Calculated properties

| Crystal | Case | Theory | Remark | Result |
|---|---|---|---|---|
| gas-phase reaction Ge2H6 + HF → GeH3F + GeH4 | - | transition-state theory on ωB97M(2)//PBE0-D3(BJ) | not checked against measurements; the barrier from the reactants' complex may be much higher | log10 of the rate per molecule in s⁻¹ at a co-reactant partial pressure of 100 Pa and 200 °C -16.6; log10 of the rate per molecule in s⁻¹ at a co-reactant partial pressure of 100 Pa and 300 °C -13.0; log10 of the rate per molecule in s⁻¹ at a co-reactant partial pressure of 100 Pa and 400 °C -10.4 |
| gas-phase reaction Al(OtBu)3 + NH3 → Al(NH2)(OtBu)2 + tBuOH | - | transition-state theory on CCSD(T)//PBE0-D3(BJ) | not checked against measurements; the saddle lies below the separated products; the reactants first form a complex; the barrier from the reactants' complex may be much higher | log10 of the rate per molecule in s⁻¹ at a co-reactant partial pressure of 100 Pa and 200 °C 3.8; log10 of the rate per molecule in s⁻¹ at a co-reactant partial pressure of 100 Pa and 300 °C 4.8; log10 of the rate per molecule in s⁻¹ at a co-reactant partial pressure of 100 Pa and 400 °C 4.6 |
| gas-phase reaction SnCl4 + HF → SnFCl3 + HCl | - | transition-state theory on r2SCAN-D4//PBE0-D3(BJ) | not checked against measurements; the barrier from the reactants' complex may be much higher | log10 of the rate per molecule in s⁻¹ at a co-reactant partial pressure of 100 Pa and 200 °C -1.1; log10 of the rate per molecule in s⁻¹ at a co-reactant partial pressure of 100 Pa and 300 °C -0.3; log10 of the rate per molecule in s⁻¹ at a co-reactant partial pressure of 100 Pa and 400 °C 0.3 |
| gas-phase reaction Rh(EtCp)(chd) + H2 → RhH(chd) + EtCpH | chd: 1,3-cyclohexadiene | transition-state theory on r2SCAN-D4//PBE0-D3(BJ) | not checked against measurements; the saddle lies below the separated products; oxidative addition wasn't searched | log10 of the rate per molecule in s⁻¹ at a co-reactant partial pressure of 100 Pa and 200 °C -15.5; log10 of the rate per molecule in s⁻¹ at a co-reactant partial pressure of 100 Pa and 300 °C -10.9; log10 of the rate per molecule in s⁻¹ at a co-reactant partial pressure of 100 Pa and 400 °C -8.6 |
| gas-phase reaction TiCp(NMe2)3 + H2O → Ti(NMe2)3(OH) + CpH | - | transition-state theory on r2SCAN-D4//PBE0-D3(BJ) | not checked against measurements; the barrier from the reactants' complex may be much higher | log10 of the rate per molecule in s⁻¹ at a co-reactant partial pressure of 100 Pa and 200 °C -4.9; log10 of the rate per molecule in s⁻¹ at a co-reactant partial pressure of 100 Pa and 300 °C -3.7; log10 of the rate per molecule in s⁻¹ at a co-reactant partial pressure of 100 Pa and 400 °C -2.8 |
| the gas-phase reaction V(OiPr)4 + H2O → V(OH)(OiPr)3 + iPrOH | - | transition-state theory on PBE0-D3(BJ) | not checked against measurements; the saddle lies below the separated products; the barrier from the reactants' complex may be much higher | log10 of the rate per molecule in s⁻¹ at a co-reactant partial pressure of 100 Pa and 200 °C -0.4; log10 of the rate per molecule in s⁻¹ at a co-reactant partial pressure of 100 Pa and 300 °C 0.0; log10 of the rate per molecule in s⁻¹ at a co-reactant partial pressure of 100 Pa and 400 °C 0.3 |
| the gas-phase reaction Ge(NEt2)4 + HF → GeF(NEt2)3 + HNEt2 | - | transition-state theory on PBE0-D3(BJ) | not checked against measurements; the reactants first form a complex; the barrier from the reactants' complex may be much higher | log10 of the rate per molecule in s⁻¹ at a co-reactant partial pressure of 100 Pa and 200 °C 1.2; log10 of the rate per molecule in s⁻¹ at a co-reactant partial pressure of 100 Pa and 300 °C 1.3; log10 of the rate per molecule in s⁻¹ at a co-reactant partial pressure of 100 Pa and 400 °C 1.4 |
| the gas-phase reaction W(NMe2)6 + NH3 → W(NH2)(NMe2)5 + HNMe2 | - | transition-state theory on ωB97M-V//PBE0-D3(BJ) | not checked against measurements; the barrier from the reactants' complex may be much higher | log10 of the rate per molecule in s⁻¹ at a co-reactant partial pressure of 100 Pa and 200 °C -26.3; log10 of the rate per molecule in s⁻¹ at a co-reactant partial pressure of 100 Pa and 300 °C -21.5; log10 of the rate per molecule in s⁻¹ at a co-reactant partial pressure of 100 Pa and 400 °C -18.0 |
| gas-phase reaction SiMe2Cl2 + NH3 → SiMe2Cl(NH2) + HCl | - | transition-state theory on CCSD(T)//PBE0-D3(BJ) | not checked against measurements; the barrier from the reactants' complex may be much higher | log10 of the rate per molecule in s⁻¹ at a co-reactant partial pressure of 100 Pa and 200 °C -3.2; log10 of the rate per molecule in s⁻¹ at a co-reactant partial pressure of 100 Pa and 300 °C -2.2; log10 of the rate per molecule in s⁻¹ at a co-reactant partial pressure of 100 Pa and 400 °C -1.6 |
| the gas-phase reaction Mo(MeCp)(CO)2(NO) + H2 → MoH(CO)2(NO) + MeCpH | - | transition-state theory on r2SCAN-D4//PBE0-D3(BJ) | not checked against measurements; the saddle lies below the separated products; oxidative addition wasn't searched | log10 of the rate per molecule in s⁻¹ at a co-reactant partial pressure of 100 Pa and 200 °C -23.3; log10 of the rate per molecule in s⁻¹ at a co-reactant partial pressure of 100 Pa and 300 °C -17.4; log10 of the rate per molecule in s⁻¹ at a co-reactant partial pressure of 100 Pa and 400 °C -13.3 |
| gas-phase reaction B(NEt2)3 + HF → BF(NEt2)2 + HNEt2 | - | transition-state theory on ωB97M-V//PBE0-D3(BJ) | not checked against measurements; the barrier from the reactants' complex may be much higher | log10 of the rate per molecule in s⁻¹ at a co-reactant partial pressure of 100 Pa and 200 °C -1.3; log10 of the rate per molecule in s⁻¹ at a co-reactant partial pressure of 100 Pa and 300 °C -0.5; log10 of the rate per molecule in s⁻¹ at a co-reactant partial pressure of 100 Pa and 400 °C 0.0 |
| the gas-phase reaction PtMe2(cod) + NH3 → PtMe(NH2)(cod) + CH4 | cod: 1,5-cyclooctadiene | transition-state theory on PBE0-D3(BJ) | not checked against measurements; the barrier from the reactants' complex may be much higher | log10 of the rate per molecule in s⁻¹ at a co-reactant partial pressure of 100 Pa and 200 °C -14.3; log10 of the rate per molecule in s⁻¹ at a co-reactant partial pressure of 100 Pa and 300 °C -11.3; log10 of the rate per molecule in s⁻¹ at a co-reactant partial pressure of 100 Pa and 400 °C -9.3 |
| gas-phase reaction SiMe3(OEt) + NH3 → SiMe3(NH2) + EtOH | - | transition-state theory on ωB97M-V//PBE0-D3(BJ) | not checked against measurements; the barrier from the reactants' complex may be much higher | log10 of the rate per molecule in s⁻¹ at a co-reactant partial pressure of 100 Pa and 200 °C -14.1; log10 of the rate per molecule in s⁻¹ at a co-reactant partial pressure of 100 Pa and 300 °C -11.3; log10 of the rate per molecule in s⁻¹ at a co-reactant partial pressure of 100 Pa and 400 °C -9.3 |
| gas-phase reaction CoF2 + H2 → CoHF + HF | - | transition-state theory on CCSD(T)//PBE0-D3(BJ) | not checked against measurements; the saddle lies below the separated products; the program warned about an electronic state; oxidative addition wasn't searched | log10 of the rate per molecule in s⁻¹ at a co-reactant partial pressure of 100 Pa and 200 °C -3.0; log10 of the rate per molecule in s⁻¹ at a co-reactant partial pressure of 100 Pa and 300 °C -1.6; log10 of the rate per molecule in s⁻¹ at a co-reactant partial pressure of 100 Pa and 400 °C -0.6 |
| the gas-phase reaction Si(NCO)4 + HF → SiF(NCO)3 + HNCO | - | transition-state theory on PBE0-D3(BJ) | not checked against measurements; the barrier from the reactants' complex may be much higher | log10 of the rate per molecule in s⁻¹ at a co-reactant partial pressure of 100 Pa and 200 °C -8.2; log10 of the rate per molecule in s⁻¹ at a co-reactant partial pressure of 100 Pa and 300 °C -6.3; log10 of the rate per molecule in s⁻¹ at a co-reactant partial pressure of 100 Pa and 400 °C -5.0 |
| the gas-phase reaction Rh(OAc)3 + H2 → RhH(OAc)2 + AcOH | - | transition-state theory on CCSD(T)//PBE0-D3(BJ) | not checked against measurements; oxidative addition wasn't searched | log10 of the rate per molecule in s⁻¹ at a co-reactant partial pressure of 100 Pa and 200 °C -3.8; log10 of the rate per molecule in s⁻¹ at a co-reactant partial pressure of 100 Pa and 300 °C -2.3; log10 of the rate per molecule in s⁻¹ at a co-reactant partial pressure of 100 Pa and 400 °C -1.2 |
| gas-phase reaction RuCp2 + H2O → RuCp(OH) + CpH | - | transition-state theory on CCSD(T)//PBE0-D3(BJ) | not checked against measurements; the saddle lies below the separated products; the barrier from the reactants' complex may be much higher | log10 of the rate per molecule in s⁻¹ at a co-reactant partial pressure of 100 Pa and 200 °C -21.2; log10 of the rate per molecule in s⁻¹ at a co-reactant partial pressure of 100 Pa and 300 °C -16.8; log10 of the rate per molecule in s⁻¹ at a co-reactant partial pressure of 100 Pa and 400 °C -13.7 |
| the gas-phase reaction VMe4 + NH3 → VMe3(NH2) + CH4 | - | transition-state theory on ωB97M-V//PBE0-D3(BJ) | not checked against measurements; the barrier from the reactants' complex may be much higher | log10 of the rate per molecule in s⁻¹ at a co-reactant partial pressure of 100 Pa and 200 °C -6.1; log10 of the rate per molecule in s⁻¹ at a co-reactant partial pressure of 100 Pa and 300 °C -4.7; log10 of the rate per molecule in s⁻¹ at a co-reactant partial pressure of 100 Pa and 400 °C -3.6 |
| gas-phase reaction Mg(OtBu)2 + NH3 → Mg(NH2)(OtBu) + tBuOH | - | transition-state theory on CCSD(T)//PBE0-D3(BJ) | not checked against measurements; the saddle lies below the separated products; the reactants first form a complex; the barrier from the reactants' complex may be much higher | log10 of the rate per molecule in s⁻¹ at a co-reactant partial pressure of 100 Pa and 200 °C 1.3; log10 of the rate per molecule in s⁻¹ at a co-reactant partial pressure of 100 Pa and 300 °C 2.6; log10 of the rate per molecule in s⁻¹ at a co-reactant partial pressure of 100 Pa and 400 °C 3.5 |
| gas-phase reaction CoCp2 + NH3 → CoCp(NH2) + CpH | - | transition-state theory on CCSD(T)//PBE0-D3(BJ) | not checked against measurements; the saddle lies below the separated products; a ground state's spin is unsure; a large T1 diagnostic; the products need a change of spin; the barrier from the reactants' complex may be much higher | log10 of the rate per molecule in s⁻¹ at a co-reactant partial pressure of 100 Pa and 200 °C -15.0; log10 of the rate per molecule in s⁻¹ at a co-reactant partial pressure of 100 Pa and 300 °C -11.9; log10 of the rate per molecule in s⁻¹ at a co-reactant partial pressure of 100 Pa and 400 °C -9.7 |
| the gas-phase reaction Hf(MeCp)2Me(OMe) + NH3 → Hf(MeCp)2(NH2)(OMe) + CH4 | - | transition-state theory on ωB97M-V//PBE0-D3(BJ) | not checked against measurements; the barrier from the reactants' complex may be much higher | log10 of the rate per molecule in s⁻¹ at a co-reactant partial pressure of 100 Pa and 200 °C -9.7; log10 of the rate per molecule in s⁻¹ at a co-reactant partial pressure of 100 Pa and 300 °C -7.6; log10 of the rate per molecule in s⁻¹ at a co-reactant partial pressure of 100 Pa and 400 °C -6.2 |
| gas-phase reaction In(OEt)3 + H2O → In(OH)(OEt)2 + EtOH | - | transition-state theory on ωB97M-V//PBE0-D3(BJ) | not checked against measurements; the saddle lies below the separated products; the reactants first form a complex; the barrier from the reactants' complex may be much higher | log10 of the rate per molecule in s⁻¹ at a co-reactant partial pressure of 100 Pa and 300 °C 6.7; log10 of the rate per molecule in s⁻¹ at a co-reactant partial pressure of 100 Pa and 400 °C 6.1 |
| the gas-phase reaction SrCp2 + H2O → SrCp(OH) + CpH | - | transition-state theory on r2SCAN-D4//PBE0-D3(BJ) | not checked against measurements; the saddle lies below the separated products; the barrier from the reactants' complex may be much higher | log10 of the rate per molecule in s⁻¹ at a co-reactant partial pressure of 100 Pa and 200 °C 0.5; log10 of the rate per molecule in s⁻¹ at a co-reactant partial pressure of 100 Pa and 300 °C 1.7; log10 of the rate per molecule in s⁻¹ at a co-reactant partial pressure of 100 Pa and 400 °C 2.6 |
| the gas-phase reaction Si(OtBu)4 + HF → SiF(OtBu)3 + tBuOH | - | transition-state theory on ωB97M-V//PBE0-D3(BJ) | not checked against measurements; the barrier from the reactants' complex may be much higher | log10 of the rate per molecule in s⁻¹ at a co-reactant partial pressure of 100 Pa and 200 °C -5.9; log10 of the rate per molecule in s⁻¹ at a co-reactant partial pressure of 100 Pa and 300 °C -4.4; log10 of the rate per molecule in s⁻¹ at a co-reactant partial pressure of 100 Pa and 400 °C -3.4 |